With hybrid DFT (HSE06), we obtain for a (010)-oriented YAsP$_{4}$ surface in P2$_{1}$/m, #11 (outermost layer YAs, subsurface P, from the bulk band edges) an ionisation energy of 4.9 eV.
Calculations on the point defect O$_{\mathrm{i}}$ in Sc$_{2}$O$_{2}$S in P6$_{3}$/mmc, #194 (at the chemical potential limit most favorable to the defect) with r2SCAN with HSE06 band edges (remark: further charges may be stable) yield a midgap formation energy of 1.83 eV.
With r2SCAN+rVV10, we obtain for a (001)-oriented ZrSnF$_{6}$ surface in P2/c, #13 (outermost layer F, subsurface F and F) a theoretical surface gap of 4.25 eV.
Calculations on P on Se's site in La10Se19 in P42/n (site 8g at 0.07 0.61 0.75) with r2SCAN+rVV10 with HSE06 band edges (remark: further charges may be stable) yield a charge-state transition level (-1/+1) referenced to the VBM of 0.27 eV and a charge-state transition level (-1/+1) under the CBM of 0.78 eV.
With r2SCAN+rVV10, we obtain for a (01$\bar{1}$)-oriented C$_{26}$H$_{22}$Bi$_{2}$Br$_{6}$S$_{4}$ surface in P$\bar{1}$, #2 (outermost layer H, subsurface H and Br, from the bulk band edges) an E$_{vac}$ − E$_{CBM}$ of 3.1 eV.
Calculations on the point defect N$_{\mathrm{O}}$ in Cs$_{3}$Y(PO$_{4}$)$_{2}$ in P2$_{1}$, #4 (Wyckoff position 2a at (0.48, 0.8, 0.21), chemical potentials most favourable to the defect) with r2SCAN with HSE06 band edges yield a midgap formation energy of 1.78 eV.
Calculations on a (010)-oriented LiReO$_{4}$ surface in P$\bar{1}$, #2 (outermost layer half a layer of O, subsurface LiO (out of Li$_{2}$ReO$_{2}$), Re, O and O, from the bulk band edges) with hybrid DFT (HSE06) yield an ionisation energy of 9.3 eV.
With r2SCAN+rVV10 with HSE06 band edges, we obtain for the point defect H$_{\mathrm{i}}$ in IrTe$_{6}$Br$_{3}$ in R$\bar{3}$c, #167 (remark: further charges may be stable) a charge-state transition level (-1/+1) referenced to the VBM of 1.30 eV and a charge-state transition level (-1/+1) under the CBM of 0.37 eV.
Calculations on the (10-10) surface of La3MnGaS7 in P63 (ending in S over S and La) with DFT (r2SCAN) yield an outward shift δz of outer S atoms with respect to mid-slab of -0.12 angstrom.
Calculations on the point defect As$_{\mathrm{P}}$ in Be$_{2}$Si$_{2}$As$_{3}$P in C2, #5 (at the chemical potential limit most favorable to the defect) with r2SCAN with HSE06 band edges yield a formation energy at the VBM for charge state 0 of -0.01 eV.
Calculations on a (110)-oriented Pt$_{3}$Ga surface in I4/mcm, #140 (outermost layer half a layer of Pt, subsurface Pt) with DFT (r2SCAN) yield a WF of 5.1 eV.
With hybrid DFT (HSE06), we obtain for a statistically disordered mixed crystal of Hf$_{0.619}$Pt$_{0.381}$Se$_{2}$ in P$\bar{3}$m1, #164 a theoretical E$_{g}$ of 1.2 eV.
With DFT (r2SCAN), we obtain for the (010) surface of YCd4O(BO3)3 in Cm (ending in O over B, from the bulk band edges) an E$_{vac}$ − E$_{CBM}$ of 5.9 eV.
Calculations on the point defect Ni$_{\mathrm{V}}$ in Sr$_{2}$V$_{2}$O$_{7}$ in C2/m, #12 with r2SCAN with HSE06 band edges yield a charge-state transition level (+1/+2) referenced to the VBM of 0.89 eV, a charge-state transition level (+1/+2) under the CBM of 4.01 eV, a charge-state transition level (0/+1) referenced to the VBM of 0.98 eV, a charge-state transition level (0/+1) under the CBM of 3.92 eV, a charge-state transition level (-1/0) referenced to the VBM of 2.23 eV and a charge-state transition level (-1/0) under the CBM of 2.67 eV.
With hybrid DFT (HSE06), we obtain for the (101) surface of BaF4 in P21/m (ending in 0.5 F (out of 2 F) over 1.5 F (out of 2 F) and Ba, from the bulk band edges) an E$_{vac}$ − E$_{CBM}$ of 5.8 eV.
With RPA+ on HSE06's orbitals, we obtain for H migration by the interstitial mechanism in AlN (wurtzite, charge +1) (remark: this method missed its lab check) a barrier height for (0 0 1) in-plane migration of 0.90 eV.